First-principles data

Formula & Symmetry & Functional & Volume [Å³ per atom] \\
\hline
ordered Mg2IrGe0.5Si0.5 & P-6m2 & DFT-r2SCAN & 16.9 \\
ordered LaTa0.5Nb0.5O4 & C2 & optB88-vdW & 14.0 \\